Relaxed structures from a DFT study of the aqueous cleavage of the Si-O bond of Si(OSiH3)2(OH)-OH (a cluster model of SiO2) by HF with H3PO4; 3 further explicit waters, its parts already together

They can include metastable forms and fragments. Learned potentials proposed many of the starting structures.

The reactants' complex (1 F, 18 H, 11 O, 1 P and 3 Si atoms, singlet), relaxed in B3LYP-D4 in a continuum of water:
34
pbc="F F F"
O -0.378 -1.499 -0.118
Si 0.642 -0.798 0.954
O 1.038 -1.822 2.142
Si 2.145 -2.704 2.985
O 1.987 -0.44 0.081
Si 3.034 -1.232 -0.947
O 0.025 0.534 1.631
F -2.817 -1.945 0.8
O -4.283 2.492 0.031
P -3.136 1.391 -0.044
O -1.784 1.987 0.285
O -3.17 0.93 -1.559
O -3.607 0.294 0.88
O -0.819 -0.04 -2.368
O -0.078 2.331 -1.56
O 2.217 2.321 -0.437
H -1.281 -1.753 0.195
H 2.017 -2.374 4.423
H 3.51 -2.375 2.51
H 1.872 -4.144 2.772
H 3.142 -2.65 -0.531
H 2.513 -1.146 -2.329
H 4.344 -0.556 -0.846
H 2.238 1.412 -0.071
H -3.171 -0.956 0.83
H -4.092 3.309 -0.461
H -0.647 1.076 1.138
H -2.322 0.533 -1.915
H -0.682 -0.485 -3.218
H -0.599 -0.688 -1.653
H -0.19 1.436 -2.008
H -0.775 2.292 -0.801
H 2.252 2.912 0.332
H 0.854 2.358 -1.12

The products' complex (1 F, 18 H, 11 O, 1 P and 3 Si atoms, singlet), relaxed in B3LYP-D4 in a continuum of water:
34
pbc="F F F"
O -0.818 -1.861 0.358
Si -2.262 -1.153 0.186
O -2.412 -0.323 -1.181
Si -2.564 -0.085 -2.803
O -2.629 -0.236 1.455
Si -3.334 1.126 2.072
O 0.788 0.726 -2.064
F -3.321 -2.363 0.119
O 2.231 1.817 1.44
P 0.861 1.066 1.438
O 0.012 1.49 0.208
O 1.016 -0.417 1.584
O 0.028 1.735 2.602
O 4.046 0.85 -0.087
O 1.035 -1.942 -1.805
O 3.01 -1.646 0.142
H -0.111 -1.358 0.858
H -2.322 1.347 -3.083
H -1.587 -0.926 -3.53
H -3.94 -0.452 -3.213
H -2.943 1.236 3.493
H -4.806 0.991 1.966
H -2.89 2.315 1.313
H 1.666 1.089 -2.255
H 3.84 -0.118 -0.053
H 0.322 1.513 3.502
H 0.346 1.17 -0.728
H 2.328 -1.302 0.768
H 4.94 0.943 0.279
H 2.979 1.438 0.84
H 0.295 -2.067 -1.177
H 0.908 -0.265 -2.03
H 3.463 -2.367 0.605
H 1.826 -1.971 -1.221

An intermediate (1 F, 18 H, 11 O, 1 P and 3 Si atoms, singlet), relaxed in B3LYP-D4 in a continuum of water:
34
pbc="F F F"
O -1.697 -0.555 -1.034
Si -1.012 -0.882 0.479
O 0.526 -1.296 -0.274
Si 1.545 -2.545 0.086
O -1.145 -2.377 1.172
Si -2.148 -3.143 2.231
O -0.241 0.366 1.321
F -2.527 -0.371 1.18
O 1.697 1.755 0.34
P 1.478 1.97 -1.201
O 0.301 2.829 -1.532
O 1.398 0.544 -1.855
O 2.779 2.644 -1.73
O -3.151 2.299 0.89
O 4.981 1.332 -1.408
O -2.097 1.99 -1.431
H -1.142 -0.846 -1.774
H 2.798 -2.287 -0.667
H 1.859 -2.597 1.534
H 0.993 -3.852 -0.346
H -3.51 -3.29 1.663
H -2.227 -2.407 3.516
H -1.573 -4.487 2.473
H -0.821 0.908 1.876
H -1.996 0.981 -1.364
H 0.963 1.211 0.791
H -1.134 2.364 -1.459
H 1.078 -0.212 -1.248
H 4.86 0.397 -1.641
H -3.1 1.348 1.129
H 3.642 2.119 -1.593
H 5.25 1.322 -0.475
H -2.532 2.249 -0.539
H -4.095 2.52 0.892

An intermediate (1 F, 18 H, 11 O, 1 P and 3 Si atoms, singlet), relaxed in B3LYP-D4 in a continuum of water:
34
pbc="F F F"
O -1.755 -0.841 -1.222
Si -1.159 -1.035 0.34
O 0.498 -1.317 -0.28
Si 1.533 -2.529 0.169
O -1.091 -2.503 1.115
Si -2.054 -3.36 2.139
O -0.608 0.364 1.118
F -2.742 -0.746 0.931
O 1.256 1.801 0.271
P 1.326 1.877 -1.276
O 0.181 2.711 -1.876
O 1.327 0.438 -1.849
O 2.612 2.622 -1.687
O -2.454 2.412 1.245
O 4.85 1.54 -1.153
O -2.137 1.931 -1.473
H -1.112 -1.04 -1.918
H 2.814 -2.231 -0.522
H 1.78 -2.539 1.63
H 1.065 -3.864 -0.272
H -3.335 -3.73 1.49
H -2.334 -2.595 3.379
H -1.315 -4.596 2.489
H -1.32 1 1.362
H -2.104 0.945 -1.474
H 0.501 1.182 0.664
H -0.827 2.37 -1.706
H 1.006 -0.329 -1.2
H 4.866 0.613 -1.443
H -3.336 2.339 1.645
H 3.513 2.171 -1.458
H 5.006 1.505 -0.195
H -2.346 2.174 -0.539
H -2.103 3.262 1.556

An intermediate (1 F, 18 H, 11 O, 1 P and 3 Si atoms, singlet), relaxed in B3LYP-D4 in a continuum of water:
34
pbc="F F F"
O 0.892 -1.435 0.506
Si 0.73 -0.891 -1.043
O 0.469 0.748 -1.259
Si 1.598 1.93 -1.616
O 0.614 -1.869 -2.361
Si 1.646 -2.43 -3.521
O -1.167 -1.153 -0.899
F 2.414 -0.721 -1.188
O -1.727 2.133 -0.43
P -2.338 1.618 0.948
O -2.543 0.12 0.851
O -3.732 2.388 1.008
O -1.546 2.113 2.126
O -1.14 -1.557 2.394
O 2.208 0.284 2.2
O -0.035 0.559 3.412
H 0.109 -1.63 1.066
H 2.555 2.095 -0.498
H 2.311 1.616 -2.873
H 0.819 3.177 -1.784
H 2.697 -3.287 -2.922
H 2.279 -1.305 -4.25
H 0.835 -3.234 -4.464
H -1.739 -0.64 -0.227
H 1.872 -0.361 1.53
H -0.969 1.584 -0.763
H -1.64 -1.168 -1.746
H -4.366 2.13 0.316
H -1.826 -1.028 1.911
H -0.443 -0.34 3.183
H 2.502 1.056 1.69
H -1.597 -2.281 2.848
H 0.889 0.545 2.961
H -0.632 1.238 2.894

An intermediate (1 F, 18 H, 11 O, 1 P and 3 Si atoms, singlet), relaxed in B3LYP-D4 in a continuum of water:
34
pbc="F F F"
O -1.797 -0.859 -1.245
Si -1.186 -1.077 0.295
O 0.453 -1.295 -0.278
Si 1.575 -2.397 0.244
O -1.131 -2.523 1.098
Si -2.093 -3.368 2.138
O -0.647 0.389 1.104
F -2.719 -0.717 0.934
O 1.261 1.744 0.174
P 1.361 1.874 -1.317
O 0.246 2.755 -1.962
O 1.318 0.451 -1.993
O 2.654 2.584 -1.817
O -2.388 2.311 1.343
O 4.885 1.482 -1.122
O -2.147 1.981 -1.479
H -1.166 -1.05 -1.955
H 2.848 -2.018 -0.417
H 1.762 -2.334 1.713
H 1.225 -3.779 -0.159
H -3.39 -3.708 1.505
H -2.335 -2.595 3.38
H -1.369 -4.617 2.471
H -1.35 1.085 1.316
H -2.131 0.999 -1.499
H 0.192 0.896 0.758
H -0.722 2.45 -1.769
H 0.997 -0.279 -1.365
H 4.905 0.551 -1.396
H -3.237 2.131 1.778
H 3.531 2.146 -1.533
H 4.984 1.458 -0.156
H -2.336 2.204 -0.542
H -2.052 3.125 1.751
